Simulation summary

gaseous [MgBr2]2, name: magnesium dibromide dimer by ωB97X-D3(BJ) → Mg-Mg internuclear distance 3.290 Å, Mg-Br distance (min.) 2.320 Å
gaseous [MgF2]2, name: magnesium difluoride dimer by ωB97X-D3(BJ) → Mg-Mg internuclear distance 2.854 Å, Mg-F distance (min.) 1.756 Å